Computed values

At the r²SCAN level, Ca3Ni8Ga [R3m, rhombohedral] shows a plasma energy ħω_p of 2.29 eV, a vF,rms of 2.29 ×10⁵ m/s, an electrical resistivity times electron MFP of 23.7 ×10⁻¹⁶ Ω m², a minimum plasma frequency of 1.74 eV, a Drude plasma energy (maximum over directions) of 2.52 eV and a resistivity–mean free path product along the best axis of 20.1 ×10⁻¹⁶ Ω m². At the r²SCAN level, MgZn2-type YRe2 shows a density of states at the Fermi energy including spin-orbit interaction of 0.69 per eV per atom. At the r²SCAN level, SrCaCuGeSi2 [Fmmm, orthorhombic] shows a Cu–Si nearest-neighbor distance of 2.29 angstrom, a Ge–Si nearest-neighbor distance of 2.43 angstrom, a Ca–Ge nearest-neighbor distance of 3.22 angstrom and a Sr–Ge nearest-neighbor distance of 3.27 angstrom. According to r2SCAN+rVV10 shifted to the HSE06 gap, C10H22O2 [P21/c, monoclinic] has a RI (long-wavelength limit) of 1.59, a high-frequency relative permittivity of 2.51, an index of refraction n for 589 nm light of 1.60, a birefringence in the long-wavelength limit of 0.015, a birefringence value (Δn) at λ = 589 nm of 0.015 and a constringence of 74.